DFT results

1. C [Fd3̄m], Sn–H defect pair (Sn_C–Hᵢ), net spin 0 μB at charge +1 and 1 μB at charge 0: DD-r2SCAN (remark: the pair isn't bound at some charges) mass-weighted displacement ΔQ between the charge states (+1/0) 2.17 amu^½ Å, largest displacement of an atom between the charge states (+1/0) 0.78 Å
2. cubic CdTe, substitutional Sb on the Cd site, net spin 1 μB at charge +2 and 0 μB at charge +1: r²SCAN (remark: one charge would lose its carrier to a band) mass-weighted displacement ΔQ between the charge states (+2/+1) 2.88 amu^½ Å, largest displacement of an atom between the charge states (+2/+1) 0.09 Å
3. α-Al2O3 [R-3c], interstitial Pt, net spin 0 μB at charge 0 and 1 μB at charge -1, in a metastable form at charge 0: r²SCAN (remark: one charge is never the lowest (negative U)) mass-weighted displacement ΔQ between the charge states (0/-1) 7.77 amu^½ Å, largest displacement of an atom between the charge states (0/-1) 0.61 Å
4. wurtzite ZnO [P63mc], Cu on Zn's site next to a vacancy of Zn, net spin 2 μB at charge -1 and 1 μB at charge -2, in a metastable form at charge -1: HISS mass-weighted displacement ΔQ between the charge states (-1/-2) 3.12 amu^½ Å, largest displacement of an atom between the charge states (-1/-2) 0.28 Å
5. O_i near the SiO₂/Si(001) interface at a biaxial strain of ε = +1.5%, 5.1 Å into the amorphous SiO2 from interface 2, bonded to 1 O + 1 Si at charge 0, bonded to 2 Si at charge -2: HSE (remark: one site in one model; the defect moves or rebonds away from this site; not converged with the cell's size; its depth differs with its charge; this method missed its lab check; includes rebonding) mass-weighted displacement ΔQ between the charge states (-1/-2) 19.6 amu^½ Å
6. O interstitial adjacent to the Ga-terminated GaAs(001)/Al₂O₃ interface, 0.5 Å into the GaAs from interface 2, the lower cation-terminated (001) face of GaAs against Al2O3, bonded to 1 As + 1 Ga at charge 0, bonded to 1 Al + 2 Ga at charge -2: HSE (remark: one site in one model; its depth differs with its charge; this method missed its lab check; includes rebonding) mass-weighted displacement ΔQ between the charge states (0/-2) 16.0 amu^½ Å
7. 4H-SiC, Mg–H defect pair (Mg_Si–Hᵢ), on the quasi-cubic site of Si, net spin 2 μB at charge +1 and 1 μB at charge 0, in a metastable form at charge +1: HSE mass-weighted displacement ΔQ between the charge states (+1/0) 0.93 amu^½ Å, largest displacement of an atom between the charge states (+1/0) 0.14 Å
8. wurtzite GaN [P63mc], Al on Ga's site next to a vacancy of Ga, net spin 1 μB at charge -2 and 0 μB at charge -3: DD-r2SCAN mass-weighted displacement ΔQ between the charge states (-2/-3) 1.64 amu^½ Å, largest displacement of an atom between the charge states (-2/-3) 0.10 Å
9. A-type La₂O₃, substitutional Sb on the La site, net spin 1 μB at charge -1 and 0 μB at charge -2, in a metastable form at charge -1: r²SCAN (remark: one charge is never the lowest (negative U)) mass-weighted displacement ΔQ between the charge states (-1/-2) 6.69 amu^½ Å, largest displacement of an atom between the charge states (-1/-2) 1.01 Å
10. wurtzite AlN [P63mc], W on Al's site, net spin 0 μB at charge +3 and 1 μB at charge +2: HSE mass-weighted displacement ΔQ between the charge states (+3/+2) 1.49 amu^½ Å, largest displacement of an atom between the charge states (+3/+2) 0.08 Å
11. HfSiO₄ [I4₁/amd], substitutional N on the O site, net spin 0 μB at charge +1 and 1 μB at charge 0: HSE (remark: one charge is never the lowest (negative U); the same atoms are lower as another defect; the spin is unsure) mass-weighted displacement ΔQ between the charge states (+1/0) 5.94 amu^½ Å, largest displacement of an atom between the charge states (+1/0) 0.89 Å
12. diamond cubic Si, Cd at a substitutional site, net spin 2 μB at charge 0 and 1 μB at charge -1: HSE (remark: the spin is unsure) mass-weighted displacement ΔQ between the charge states (0/-1) 1.63 amu^½ Å, largest displacement of an atom between the charge states (0/-1) 0.09 Å
13. hydrogen interstitial near the interface between monoclinic ZrO₂(001) and amorphous SiO₂, 0.7 Å into the amorphous SiO2 from interface 1, bonded to 1 O at charge +1, bonded to 1 Si at charge -1: HSE (remark: one site in one model; its depth differs with its charge; this method missed its lab check; includes rebonding) mass-weighted displacement ΔQ between the charge states (+1/-1) 13.1 amu^½ Å
14. interstitial-type O defect near the boundary of non-crystalline Al₂O₃ on non-crystalline In₃GaZn₂O₈, 3.4 Å into the amorphous In3GaZn2O8 from interface 2, bonded to 1 In + 1 O + 1 Zn at charge 0, bonded to 1 In + 2 Zn at charge -2: HSE (remark: one site in one model; a metastable level; the glass itself may hold the carrier; this method missed its lab check; includes rebonding) mass-weighted displacement ΔQ between the charge states (0/-1) 6.0 amu^½ Å
15. interstitial-type O defect near the boundary of non-crystalline Al₂O₃ on non-crystalline InGaZnO₄, 4.1 Å into the amorphous InGaZnO4 from interface 2, bonded to 1 Ga + 1 O + 1 Zn at charge 0, bonded to 1 Al + 2 In + 1 Zn at charge -2: HSE (remark: one site in one model; includes a wider rearrangement of the stack; not converged with the cell's size; its depth differs with its charge; this method missed its lab check; includes rebonding) mass-weighted displacement ΔQ between the charge states (0/-2) 24.6 amu^½ Å
16. H_i near the amorphous-SiO₂/β-Ga₂O₃(2̄01) heterointerface, 0.1 Å into the β-Ga2O3 from interface 2, bonded to 1 O at charge +1, bonded to 1 Ga at charge -1: HSE (remark: one site in one model; its depth differs with its charge; this method missed its lab check; includes rebonding) mass-weighted displacement ΔQ between the charge states (+1/-1) 7.9 amu^½ Å